crystal; symmetry; functional; remark; magnetic moment [μB/atom]
O6RuVY; No. 7; r²SCAN; -; 0.0
F6SeZn; No. 62; r2SCAN+rVV10; -; 0.0
Ga2N3Si; No. 12; r²SCAN; -; 0.0
BiNi2MoO4NF2; Cm; r2SCAN+rVV10; -; 0.0
vanadium(II) phosphate; No. 64; HSE06; the magnetic order is undecided; 0.0
MnSb2Zn; No. 14; r2SCAN+rVV10; -; 0.0
AlBBeO4; No. 7; r²SCAN; -; 0.0
Mo8O21; R-3m; r2SCAN+U; -; 0.0
cubic molybdenum monocarbide; -; r²SCAN; -; 0.0
BiLaSiV3; No. 25; r²SCAN; -; 0.0
BHfOs3; No. 221; PBEsol; -; 0.0
MgGaAlSnAs4; Pc; r2SCAN+rVV10; -; 0.0